Formula	Space group	Theory	Remark	Heat of formation [eV atom⁻¹]
KGeF2Cl	P21/m	PBEsol	-	-2.09
Au2AgInSb	P3m1	HSE06	doubtful: it includes the strain energy of another functional's geometry	-0.02